When substitutional Ga (Cu site) at the 1/2⟨110⟩ dislocation of edge character in copper (Cu) [Fm-3m] (b = 1/2⟨110⟩, ξ ∥ ⟨112⟩, (111) glide plane, defect repeated periodically every 8.7 Å along the line) is calculated with PBEsol, the distance from Ga to its nearest atom (at the core) is 2.46 Å, the Löwdin charge of Ga (at the core) is -1.46 e, the distance of its best site from the core's centre is 3.0 Å and the excess Voronoi volume of its best site in the clean core is 5.2 %.
When an extra Ga atom in amorphous sp²-bonded BN (charge +1, mean over cells' lowest sites) is calculated with r2SCAN (remark: this method missed its lab check; the glass is a bond-switching model), the distance from Ga to its nearest atom is 2.01 Å.
When an extra Ga atom in organosilicate glass (SiCOH) with one methyl group to three Si (charge +2, mean over cells' lowest sites) is calculated with r2SCAN (remark: this method missed its lab check; the glass is a bond-switching model), the distance from Ga to its nearest atom is 2.01 Å.